Computed values

[DFT-PBEsol] AlHfPtRh (I-4m2, #119) (remark: doubtful): ab-plane unscreened plasma frequency = 1.840 eV, ωp ∥ c = 3.540 eV, in-plane ρλ product = 70.01 10⁻¹⁶ Ω m²
[DFT-HSE06] H6IrLa (R-3m, #166), +2.4% equibiaxial strain in (11-20), other strain components zero: calculated Eg (direct) = 4.096 eV
[WC] InAl2P3 (P3m1), at 1 GPa: average volume per atom = 21.7 Å3/atom
[TM] BaF6Ti (R-3m, #166): formation enthalpy = -3.76 eV per atom
[DFT-r2SCAN] Ru2C (Pnnm): calculated electronic band gap = 0.00 eV
[DFT (LDA)] Sn2ZrF8 (C2/m): average volume per atom = 15.8 Å3/atom
[DFT-r2SCAN] Ta2W4Mo (R-3m), +0.8% uniaxial strain along [0001]: average volume per atom = 16.4 Å3/atom
[DFT-PBEsol] AlCoLiV (F-43m, #216): incompressibility = 151 GPa
[SevenNet-l3i5 (machine-learned potential)] S4SiSr2 (P2_1/m, #11): min. optical phonon freq. at Γ (imag. as negative) = -39.80 cm-1
[PET-OMat-S (machine-learned potential)] GeHg2P4Sn (I-4, #82): average volume per atom = 24.8 Å3/atom
[DFT-HSE06] Ni2Ta (P6/mmm, #191): DOS within ~0.2 eV of EF = 0.688 states/eV per atom, average vF = 6.865 10⁵ m/s
[r²SCAN+D3(BJ)] H2GaCl5 (P1): min. optical phonon freq. at Γ (imag. as negative) = 44.84 cm-1